A Ni dopant on an Al site (NiAl) in w-AlN (charge +1, spin 1, about C3v symmetry, nucleus: N with 4 Al at 1.88 to 1.90 Å, 4.78 Å from the atom with the most spin, mean of 6 alike) was studied in HSE06 hybrid DFT (remark: may be spin-contaminated), where its principal ¹⁴N hyperfine value (smallest in size) equals 0.31 MHz, its principal ¹⁴N hyperfine value (middle in size) equals 0.32 MHz, its principal ¹⁴N hyperfine value (largest in size) equals 1.39 MHz and its core-polarization part of the isotropic ¹⁴N hyperfine coupling equals -0.29 MHz.